First-principles data

* CuTlAl in Fmmm: DFT-LDA (remark: without LO-TO splitting) highest zone-center phonon frequency 370 cm-1
* Sn3Si3N8 in Pm, +2.4% biaxial strain in the (010) plane: PET-OMat-S (machine-learned potential) energy relative to the unstrained cell 16.02 meV/atom, mean in-plane stress, positive in tension 7.701 GPa
* monoclinic WMoN$_3$F$_3$ in No. 8, +2.4% biaxial strain in the (100) plane: DFT (PBEsol) density of states within about 0.2 eV of the Fermi level 0.390 states/eV per atom, energy relative to the unstrained cell 12.45 meV/atom, mean in-plane stress, positive in tension 5.494 GPa
* rhombohedral Rh-Pt compound RhPt in No. 166: DFT (PBEsol) density of states within about 0.2 eV of the Fermi level 1.653 states/eV per atom, mean Fermi velocity 4.362 10⁵ m/s
* trigonal ZnHgSeTe in No. 156: Stillinger-Weber (force field) volume 28.2 Å³/atom
* SrHfO3 in P4/mbm, -0.75% uniaxial strain along [110]: CHGNet 0.3.0+D3(BJ) (machine-learned potential) energy relative to the unstrained cell 0.631 meV/atom, uniaxial stress, positive in tension -1.900 GPa
* orthorhombic tantalum vanadium oxide Ta$_3$VO$_{10}$ in No. 38: r2SCAN meta-GGA (remark: doubtful) hole mass (harmonic mean over directions) 3.227 m_e
* rhombohedral ordered Sn$_{0.2}$Si$_{0.8}$C in No. 160, +2% biaxial strain in the (10-10) plane, other dimensions held: DFT-LDA (remark: doubtful: the gap is so narrow that the bands may be inverted) mean electron effective mass 0.31 m_e